crystal; space group; functional; formation energy [eV per atom]
SrHg2InBi; C2/m; MACE-MPA-0 (machine-learned potential); -0.35
CMgSeSn; Amm2; MACE-MPA-0 (machine-learned potential); 0.03